Fm3̄m ZrN(100)/Pm3̄m ScAl₃(100) junction | r2SCAN+rVV10 | W_sep 1.75 J m⁻² | shortest interatomic distance across the interface 2.25 Å | Φ(film) − Φ(substrate) -2.31 eV
Y₃N₂ (space group R3̄m) | r2SCAN+rVV10 | bulk modulus B 103 GPa